[r2SCAN + T-matrix and Boltzmann transport] 4H-silicon carbide, gallium incorporated on the carbon sublattice, 4H phase, 1×10²⁰ cm⁻³ defects on C h sites, charge state -1, without free-carrier scattering, orientationally averaged (remark: this method missed its lab check on dopants that give free carriers; the defect's scattering is probably a little low): reduction of the lattice thermal conductivity at 300 K = 59 %, added thermal resistivity at 300 K = 3.4 m K/kW